| formula | system | theory | remark | result |
|---|---|---|---|---|
| atomic Ir bound to the nitrogen-modified Ir(111) surface (3.9 N adatoms per nm²) | slab area 1.03 × 10⁻¹⁴ cm² per cell | RPBE//rev-vdW-DF2 | the same calculation in rev-vdW-DF2 missed its lab check on clean surfaces | formation energy referenced to solid Ir 1.95 eV; change in adsorbate binding energy from the clean surface (positive = weakened, negative = strengthened) 0.23 eV |
| Me-amd adsorbed on Si-terminated NiSi2(111) precovered with 5.2 CH3 per nm² | 1.15 nm² cell, Me-amd: N,N'-dimethylacetamidinate | RPBE//rev-vdW-DF2 | the same calculation in rev-vdW-DF2 missed its lab check on clean surfaces | E$_{f}$ [CH$_{4}$(g)/NH$_{3}$(g)/H$_{2}$(g) reference] 5.87 eV; change in adsorbate binding energy from the clean surface (positive = weakened, negative = strengthened) 0.97 eV |
| surface-bound PF on aluminum-terminated NiAl(100) | - | optB88-vdW//rev-vdW-DF2 | the same calculation in rev-vdW-DF2 missed its lab check; some starts fell apart, so it may be short-lived | E$_{f}$ [HF(g)/PH$_{3}$(g)/H$_{2}$(g) reference] -2.29 eV |
| cyclo-CH(CH$_{3}$)CH$_{2}$N(CH$_{3}$)$_{2}$SiHO adsorbed on Ni(111) | - | rev-vdW-DF2 | this method missed its lab check | E$_{f}$ vs. CH$_{4}$(g), NH$_{3}$(g), SiH$_{4}$(g), H$_{2}$O(g) and H$_{2}$(g) 1.40 eV |
| CH$_{3}$C adsorbed on the Al/Ru-terminated RuAl(110) surface | - | optB88-vdW//rev-vdW-DF2 | the same calculation in rev-vdW-DF2 missed its lab check | formation energy with CH$_{4}$(g) and H$_{2}$(g) as reference states 1.02 eV |
| atomic H adsorbed on Co/Si-terminated CoSi(100) precovered with 0.6 iPr-dad per nm² | 1.56 nm² cell, iPr-dad: 1,4-diisopropyl-1,4-diazabutadiene | r2SCAN+rVV10//rev-vdW-DF2 | the same calculation in rev-vdW-DF2 missed its lab check on clean surfaces; the slab's lower magnetic state isn't used | ΔE$_{f}$ (vs. H$_{2}$(g)) -0.45 eV |
| hydrogen atom adsorbed on Al-terminated θ-CuAl$_{2}$(001) precovered with I at 7.5 per nm² | slab area 1.46 × 10⁻¹⁴ cm² per cell | r2SCAN+rVV10//rev-vdW-DF2 | the same calculation in rev-vdW-DF2 missed its lab check on clean surfaces; the surface itself rearranges; may include a further rebuilding of the surface | ΔE$_{f}$ (vs. H$_{2}$(g)) 0.01 eV; change in adsorbate binding energy from the clean surface (positive = weakened, negative = strengthened) 0.09 eV |
| interstitial O near the interface of amorphous SiO2 on amorphous InGaZnO4 (model 2) | 5.2 Å into the amorphous InGaZnO4 from interface 2, bonded to 1 O at charge +2, bonded to 1 Si + 2 Zn at charge -2, Fermi level at the VBM of amorphous InGaZnO4, against O2 molecules | HISS | one site in one model; the defect moves or rebonds away from this site; not checked against measurements | ΔE$_{f}$, charge state 0 1.22 eV |
| O interstitial near the interface of SiO$_{2}$ and Si$_{0.75}$Ge$_{0.25}$(001) strained to Si | 1.8 Å into the Si0.75Ge0.25 from interface 1, bonded to 2 Si at charge 0, bonded to 2 Si at charge -2, Fermi level at the VBM of Si0.75Ge0.25, against O2 molecules | HSE06 | one site in one model; the defect moves or rebonds away from this site; not checked against measurements | ΔE$_{f}$, charge state 0 -3.79 eV |
| N on O's site near the interface of amorphous HfO2 on amorphous SiO2 | 0.7 Å into the amorphous HfO2 from interface 1, at a site bonded to 1 Hf + 1 Si, Fermi level at the VBM of amorphous HfO2, against N2 molecules and O2 molecules | HISS | one site in one model; not converged with the cell's size; not checked against measurements | ΔE$_{f}$, charge state +3 2.24 eV; ΔE$_{f}$, charge state +2 2.05 eV |
| Ni(CH2CHCH2)Cp adsorbed on Ni-terminated δ-Ni2Si(100) (axes b < a < c) precovered with 22.9 Ni per nm² | slab area 1.05 × 10⁻¹⁴ cm² per cell | RPBE//rev-vdW-DF2 | the same calculation in rev-vdW-DF2 missed its lab check on clean surfaces | formation energy against Ni(CH2CHCH2)Cp(g) -1.65 eV; change in adsorbate binding energy from the clean surface (positive = weakened, negative = strengthened) -0.36 eV |
| germanium vacancy close to the Ge(001)/GeO$_{2}$ interface | in Ge, 2.1 Å from interface 1, site coordinated by 4 Ge, E$_{F}$ at the Ge VBM, chemical potential referenced to Ge | r2SCAN | one site in one model; not converged with the cell's size; not checked against measurements | ΔE$_{f}$, charge state -3 2.99 eV |
| Ga vacancy near the interface of Al$_{2}$O$_{3}$ on In$_{0.5}$Ga$_{0.5}$As(001) with As surface termination | 5.4 Å into the In0.5Ga0.5As from interface 1, the upper As-terminated (001) face of In0.5Ga0.5As against Al2O3, at a site bonded to 4 As, Fermi level at the VBM of In0.5Ga0.5As, against α-Ga | HISS | one site in one model; not converged with the cell's size; a hybrid's energy for a metal is a doubtful reference; not checked against measurements | ΔE$_{f}$, charge state -1 4.14 eV |
| interstitial O near the interface of ZrO2/SiO2 on Si(001) | 4.7 Å into the amorphous ZrO2 from interface 3, the second interface of SiO2 with ZrO2, bonded to 1 Si + 2 Zr at charge -2, Fermi level at the VBM of Si, against O2 molecules | HSE06 | one site in one model; includes a wider rearrangement of the stack; the defect moves or rebonds away from this site; not converged with the cell's size; not checked against measurements | ΔE$_{f}$, charge state -2 -2.63 eV |
| O vacancy near the interface of amorphous Al$_{2}$O$_{3}$ on monolayer MoS$_{2}$ | a-Al$_{2}$O$_{3}$, distance to interface 2: 5.3 Å, site coordination: 3 Al, E$_{F}$ = E$_{VBM}$(ML MoS$_{2}$), reference: O$_{2}$ molecule | r2SCAN+rVV10 | one site in one model; a nearby site is lower; a lower state of another sort isn't counted; not converged with the cell's size; a lower structure may be missing; not checked against measurements | ΔE$_{f}$, charge state +2 1.98 eV |
| O interstitial defect in a low-density amorphous InGaZnO$_{4}$ network (4.75 g cm⁻³) | site whose relaxed geometry at charge 0 is a peroxide anion, neighbors In at 2.17 and 2.25 Å for one O, Zn at 2.09 Å and In at 2.16 Å for its partner, E$_{F}$ at the bottom of the conduction band, ½O$_{2}$ as reference | HISS | a learned potential made the glass; not checked against measurements, and a related check on crystals missed; a single hole may be bound too weakly; one site in one model; includes a lasting rearrangement of the glass | ΔE$_{f}$ (charge -1) -0.21 eV |
| Al(C2H5) adsorbed on Al/Cu-terminated η2-CuAl(001) (axes b < c < a) | - | rev-vdW-DF2 | this method missed its lab check | formation energy w.r.t. Al(s) + CH$_{4}$(g) + H$_{2}$(g) 1.00 eV |
| interstitial O near the interface of SiO2 on Si0.5Ge0.5(001) strained to Si | 0.9 Å into the Si0.5Ge0.5 from interface 2, bonded to 1 Ge + 1 Si at charge 0, bonded to 2 Si at charge -2, Fermi level at the VBM of Si0.5Ge0.5, against O2 molecules | r2SCAN | one site in one model; not checked against measurements | ΔE$_{f}$, charge state 0 -3.34 eV |
| N on O's site in amorphous Ga-Zn oxide (Ga:Zn = 5:1) | mean over 6 sites with 3 Ga + 1 Zn around the defect's anion, Fermi level at the conduction band minimum, against ½N2 and ½O2 | HSE06 | a learned potential made the glass; not checked against measurements, and a related check on crystals missed | ΔE$_{f}$ (charge -1) 3.13 eV |
| C2* on Al-terminated D0₂₃ (tI16) ZrAl$_{3}$(110) | - | RPBE//rev-vdW-DF2 | the same calculation in rev-vdW-DF2 missed its lab check | formation energy with CH$_{4}$(g) and H$_{2}$(g) as reference states 4.25 eV |
| SiHCl$_{2}$ adsorbed on Si-terminated RhSi(011) (MnP type, axes b < a < c) carrying 12.6 preadsorbed Si per nm² | slab area 1.58 × 10⁻¹⁴ cm² per cell | RPBE//rev-vdW-DF2 | the same calculation in rev-vdW-DF2 missed its lab check on clean surfaces; the search may have missed a lower arrangement of the layer | E$_{f}$ [HCl(g)/SiH$_{4}$(g)/H$_{2}$(g) reference] -1.63 eV |
| NH2NH adsorbed on Ru(0001) precovered with 5.9 C2H5 per nm² | 1.02 nm² cell | rev-vdW-DF2 | this method missed its lab check on clean surfaces | formation energy with NH$_{3}$(g) and H$_{2}$(g) as reference states 1.06 eV; change in adsorbate binding energy from the clean surface (positive = weakened, negative = strengthened) 1.02 eV |
| Ti(CH$_{2}$)Cl$_{3}$–TiSi$_{2}$(131) adsorption system (Strukturbericht C54 substrate, Si/Ti termination, Miller indices in the a < b < c setting) | - | rev-vdW-DF2 | this method missed its lab check; some starts fell apart, so it may be short-lived | formation energy (reference phases: Ti(s), CH$_{4}$(g), HCl(g), H$_{2}$(g)) -6.13 eV |
| an O vacancy near the interface of monoclinic ZrO2(001) on amorphous SiO2 | 0.5 Å into the monoclinic ZrO2 from interface 2, at a site bonded to 1 Si + 2 Zr, Fermi level at the VBM of monoclinic ZrO2, against O2 molecules | HISS | one site in one model; a nearby site is lower; a lower state of another sort isn't counted; not checked against measurements | ΔE$_{f}$, charge state +2 -3.29 eV |